Simulation summary

the study of adsorption in HSE06+D4 (starting from r²SCAN's structures) run on PdCu6 (R-3m), (10-17) surface finished: adsorption energy ΔE_H calculated with HSE06+D4 = -0.40 eV, ΔE_ads(CO) at the HSE06-D4 level = -1.41 eV, E_ads(H) − E_ads(CO) (HSE06+D4) = 1.02 eV